Calculated properties

Crystal; Space group; System; Method; Result; experiment
ScGaN2; Pmm2, #25; -; TASK; calculated Eg (direct) 2.209 eV; -
MgZnSe2; R3m; at 3 GPa; DFT-HSE06; calculated Eg (direct) 2.957 eV; -
InGa3Te3S; P3m1, #156; -; optB86b-vdW; calculated Eg (direct) 0.517 eV; -
YInSe2; R3m, #160; -; AM05; calculated Eg (direct) 1.641 eV; -
double perovskite Sr2AlTaO6; Fm-3m; -; GW (G₀W₀@r2SCAN); calculated Eg (direct) 5.704 eV; -
Al5PAsSb3; Imm2, #44; at 3 GPa; GW (G₀W₀@PBEsol); calculated Eg (direct) 1.494 eV; -
InGa2Al3As4Sb2; Cm, #8; +1.5% uniaxial strain along [100]; HISS; "calculated Eg (direct) 1.137 eV; strain energy 1.879 meV atom⁻¹; uniaxial stress σ (positive in tension) 1.580 GPa"; -
PCl3; P-1; -; GW (G₀W₀@PBE); calculated Eg (direct) 6.000 eV; -
Mg2SrWO6; C2/m, #12; on the lattice of Cd2SrWO6; DFT-HSE06; calculated Eg (direct) 3.788 eV; -
NaHf2N3; P-3m1, #164; +0.5% biaxial strain in the (0001) plane; TASK; calculated Eg (direct) 3.545 eV; -
MgCd2Se3; Cmc2_1, #36; +2% biaxial strain in the (001) plane, other dimensions held; DFT-PBEsol; calculated Eg (direct) 1.088 eV; -
MgCdS2; I4_1/amd, #141; -; BEEF-vdW; calculated Eg (direct) 1.534 eV; -
SO2; Aea2, #41; at 3 GPa; PBE0-1/3; calculated Eg (direct) 6.480 eV; -
CsCuTe; P-6m2; -; CAM-B3LYP; calculated Eg (direct) 4.133 eV; -
Al2S2Te; I4_1md, #109; -; TASK; calculated Eg (direct) 3.955 eV; -
Rb4Li2BiSb; Amm2; -1.5% uniaxial strain along [001]; evGW0@PBEsol; calculated Eg (direct) 1.388 eV; -
KNa2Au3SbP; R3m, #160; +1.6% biaxial strain in the (0001) plane, other dimensions held; DFT (LDA); calculated Eg (direct) 0.566 eV; -
BeTe; P-3m1; -; B3PW91; calculated Eg (direct) 3.789 eV; BeTe (F-43m): smallest direct gap 4.1 eV (298 K)
SrCaTi2O6; Pmc2_1, #26; -; DFT-r2SCAN; calculated Eg (direct) 2.783 eV; -
Cu2InGaO4; Pnnm, #58; -; TM; calculated Eg (direct) 0.709 eV; -
CsAuCdTe2; Cmme, #67; -; DFT-HSE06; calculated Eg (direct) 2.722 eV; -
GaGeP; P3m1; -; DFT-HSE06; "calculated Eg (direct) 1.505 eV; direction-averaged hole mass mh (harmonic mean) 0.161 m₀; modulus of rigidity (Hill average) 56.24 GPa; Hill Young's modulus EH 137.0 GPa; C11 163.2 GPa; C12 43.82 GPa"; -
RbPbTlBr6; P312, #149; +0.75% biaxial strain in the (11-20) plane; evGW0@r2SCAN; calculated Eg (direct) 3.895 eV; -
H4PbNCl3; R3, #146; at 12 GPa; DD-RSH-CAM; calculated Eg (direct) 5.421 eV; -